- amorphous InGaZnO4 of low density (5.24 g/cm³), O atom (bonded to 3 Ga at 1.85 to 1.91 Å), defect-free, quenched sample 7: r²SCAN (remark: such values missed their lab check; a learned potential made the glass) C_Q(¹⁷O) 6.43 MHz, asymmetry parameter of the nuclear quadrupole interaction 0.14